Calculated properties

Task: estimate the rev-vdW-DF2 result for Ag2HfSe3 (Imm2).
Answer: lowest ω_opt(Γ) (< 0 if imaginary) 25.80 cm⁻¹

Q: What does r2SCAN give for Cu5In (C2/m) (biaxial ε∥ = -3%, (001) plane)?
A: The lowest ω_opt(Γ) (< 0 if imaginary) is 63.35 cm⁻¹.

Q: What does r2SCAN give for ordered Al2Ge0.5Si0.5O5 (Amm2)?
A: The lowest ω_opt(Γ) (< 0 if imaginary) is 158.7 cm⁻¹, the one-third of the trace of the high-frequency dielectric tensor is 3.060 and the static refractive index n(0) averaged over directions is 1.749.

Q: What does r2SCAN give for CrMo3Ru2 (R-3m) (biaxially strained by +2.4% in the (11-20) plane, cell otherwise fixed)?
A: The lowest ω_opt(Γ) (< 0 if imaginary) is 76.21 cm⁻¹.

Q: What does PBEsol give for Cd4BeTe5 (R3m)?
A: The lowest ω_opt(Γ) (< 0 if imaginary) is 21.63 cm⁻¹.

Task: estimate the PBEsol result for TiWNiAl (F-43m).
Answer: lowest ω_opt(Γ) (< 0 if imaginary) 162.6 cm⁻¹

Task: estimate the PBEsol result for VB3 (R-3m) (constrained to the WB3 lattice).
Answer: lowest ω_opt(Γ) (< 0 if imaginary) 238.0 cm⁻¹

Task: estimate the PBEsol result for Mg2ScPt3 (P4/mmm).
Answer: lowest ω_opt(Γ) (< 0 if imaginary) 83.38 cm⁻¹